According to MACE-MPA-0 (machine-learned potential), Nb2Si3C5 (I-4m2) has an elastic modulus C44 of 56.99 GPa, a νH of 0.346, an isotropic aggregate VP of 7.631 km s⁻¹, a transverse sound velocity vt of the polycrystalline aggregate of 3.703 km s⁻¹ and a θD from elastic constants of 542.9 K. At the PBEsol level, monoclinic Sr3N2 (No. 12) (uniaxial strain ∥ [100]: -3%) shows a reciprocal of the direction-averaged inverse hole effective mass of 1.451 m_0, a ΔE vs. the undeformed cell of 2.116 meV/atom and an axial stress under uniaxial loading (tensile positive) of -1.081 GPa. At the PBEsol level, orthorhombic TaMoN2 (No. 51) shows an incompressibility of 367 GPa. At the r2SCAN level, tetragonal MgScIn6 (No. 123) shows a formation energy per atom of -0.21 eV per atom.